Simulation summary

Formula	Space group	Theory	Mean Bader basin volume (Ti) [Å³]	Mean Bader basin volume (V) [Å³]
Ti2V	P21/m	r²SCAN	14.5	20.1